tetragonal PtRuCuAl [No. 131] | HSE06 (remark: doubtful; without LO-TO splitting) | highest zone-center phonon frequency 370 cm⁻¹
SrTiN2 [P4/nmm] | PET-OMAD-S (machine-learned potential) | mean lattice thermal conductivity at 300 K 8.152 W/(m K) | lattice thermal conductivity across the c axis at 300 K 8.723 W/(m K) | lattice thermal conductivity along the c axis at 300 K 7.010 W/(m K) | mean lattice thermal conductivity at 300 K with a single isotope of each element 8.197 W/(m K)